DFT results

With HSE06, we obtain for Ag₂La₄HgSn (Pmmm) an electronic DOS in a window of about ±0.4 eV centered on the Fermi energy of 0.736 states/eV per atom. Calculations on a sulfur-for-tellurium substitution in Nb₃Te₂ (I4/mmm) (1 of 10 replaced) with r²SCAN+D3(BJ) yield an electronic DOS in a window of about ±0.4 eV centered on the Fermi energy of 0.519 states/eV per atom. Calculations on a neutral missing nickel atom in TaNbCo₅Ni (P4/mmm) (supercell size: 32 atoms) with r²SCAN+rVV10 yield an electronic DOS in a window of about ±0.4 eV centered on the Fermi energy of 0.808 states/eV per atom. Calculations on a calcium-for-ytterbium substitution in C14 YbOs₂ (1 of 12 replaced) with r²SCAN yield an electronic DOS in a window of about ±0.4 eV centered on the Fermi energy of 2.795 states/eV per atom. With r²SCAN+SOC, we obtain for Ti₃Pd₅ (P4/mmm) an electronic DOS in a window of about ±0.4 eV centered on the Fermi energy of 0.699 states/eV per atom. Calculations on HfZr₂S₂Te₄ (Cm) with optB88-vdW yield an electronic DOS in a window of about ±0.4 eV centered on the Fermi energy of 0.260 states/eV per atom. Calculations on a zinc-for-magnesium substitution in Mg₂Pt₉Ag (P4/mmm) (1 of 4 replaced) with rev-vdW-DF2 yield an electronic DOS in a window of about ±0.4 eV centered on the Fermi energy of 0.792 states/eV per atom. With PBEsol, we obtain for CoNiCu2 (R3m) an electronic DOS in a window of about ±0.4 eV centered on the Fermi energy of 0.873 states/eV per atom, a spin polarization P close to the Fermi level of -57.00 % and a maximum spin magnetic moment on a single atom of 1.645 μ_B. Calculations on a potassium-for-barium substitution (site 2 of 4) in Ba₇Al₁₃ (P3̄m1) (1 of 14 replaced) with PBEsol yield an electronic DOS in a window of about ±0.4 eV centered on the Fermi energy of 0.475 states/eV per atom. Calculations on a silicon-for-tungsten substitution in MoPt2-type WPt₂ (1 of 9 replaced) with PBEsol yield an electronic DOS in a window of about ±0.4 eV centered on the Fermi energy of 0.501 states/eV per atom. Calculations on a neutral N interstitial in NiHg4 (Im-3m) (25-atom cell) with r²SCAN+SOC yield an electronic DOS in a window of about ±0.4 eV centered on the Fermi energy of 0.325 states/eV per atom. With OFR2, we obtain for a tellurium-for-cadmium substitution in CdO (cadmium(II) oxide) (Fm3̄m) (6.25% Te doping) an electronic DOS in a window of about ±0.4 eV centered on the Fermi energy of 0.070 states/eV per atom. Calculations on Ir substituting for Co (site 3 of 3) in CoPd (P3m1) (8.33% Ir) with HSE06 (remark: doubtful: the cell isn't fully relaxed) yield an electronic DOS in a window of about ±0.4 eV centered on the Fermi energy of 0.322 states/eV per atom, a spin polarization P close to the Fermi level of -24.05 %, a total spin moment per cell of 28.24 μ_B and a maximum spin magnetic moment on a single atom of 2.467 μ_B. With r²SCAN+SOC, we obtain for Mg₂Pt₉Sb (P4/mmm) an electronic DOS in a window of about ±0.4 eV centered on the Fermi energy of 0.589 states/eV per atom. With GAM, we obtain for an iridium-for-platinum substitution in BaMgPt₂Zn (I4̄m2) (1 of 10 replaced) an electronic DOS in a window of about ±0.4 eV centered on the Fermi energy of 0.364 states/eV per atom. With HSE06, we obtain for Fe₄CoNi₁₅ (P4/mmm) an electronic DOS in a window of about ±0.4 eV centered on the Fermi energy of 0.219 states/eV per atom, a spin polarization P close to the Fermi level of -3.96 % and a maximum spin magnetic moment on a single atom of 3.551 μ_B.